{"compound": "gaseous TiOCl", "system": "name: chlorooxotitanium", "method": "PBE0-D3(BJ)//ωB97X-D3(BJ)", "remark": "not checked against measurements", "ionization energy without geometry relaxation [eV]": 8.69, "adiabatic ionization energy [eV]": 8.06, "vertical electron affinity EA_v [eV]": 1.46, "EA_ad [eV]": 1.56, "VDE (anion) [eV]": 1.65}
{"compound": "amorphous In-Ga-Zn-O (In:Ga:Zn = 3:2:1)", "system": "O atom (bonded to 2 In, 1 Ga and 1 Zn at 1.82 to 2.34 Å), defect-free, quenched sample 1", "method": "r²SCAN with semicore states", "remark": "such values missed their lab check; a learned potential made the glass", "¹⁷O quadrupole coupling constant (C_Q) [MHz]": -3.09}